{"compound": "BaSrPbHfO6", "space_group": "F-43m", "method": "MACE-MPA-0 (machine-learned potential)", "remark": "doubtful: the cell and its end members may not have kept one structure", "mixing enthalpy with respect to Fm-3m Ba2PbHfO6 and Fm-3m Sr2PbHfO6 [meV/atom]": 4.068}